Computed values

Crystal, Space group, Method, Remark, net spin moment [μB/atom]
SrLa2Al2O7, I4mm, HSE06, -, 0.00
Sm4Ti3O12, R-3, r2SCAN, 4f moments left out, 0.00
PtSnO4, P-42_1m, r2SCAN, -, 0.00
BaB3C12N3H, P-6, r2SCAN, -, 0.00
V2MoH, I-4m2, r2SCAN, -, 0.00
Ir7Si, P4/mmm, r2SCAN, -, 0.00
Li2TaSbO6, R-3, r2SCAN, -, 0.00
CaAu2Si2, I4/mmm, r²SCAN+rVV10, -, 0.00
ZnAl2SnSb4, I-4, r2SCAN, -, 0.00
Li5Sc4TaIr4HgSn5, I-4, r2SCAN, -, 0.00
Ra8Sn3Bi, Pm-3m, r2SCAN, the magnetic order is undecided, 0.08
LiV3B8, P6/mmm, r2SCAN, -, 0.00
LaMg2VN4, P3_121, r2SCAN, -, 0.00
Na5(IO3)4F·2H2O, I4, r²SCAN+rVV10, -, 0.00
MgGeSe3, C2/m, r2SCAN, -, 0.00
K4Mg2TiNiAs4, I222, r2SCAN, -, 0.00
Ti4O6NF, Cm, r²SCAN+U, -, 0.00
La4Bi3, I4/mmm, r²SCAN+rVV10, the magnetic order is undecided, 0.03
Cs2NaPd3IrTe6, R-3m, r²SCAN+rVV10, -, 0.00
Na5Ca4V4O16F, I-4, r2SCAN, -, 0.00
MgNiTiO(PO4)2, Pnma, r²SCAN+U, the magnetic order is undecided, 0.14
HgInPb3Bi, P-6, LDA, -, 0.00
Ba3Hf2O7, I4/mmm, r2SCAN, -, 0.00
Tm2TeS2, Immm, r²SCAN+rVV10, 4f moments left out, 0.00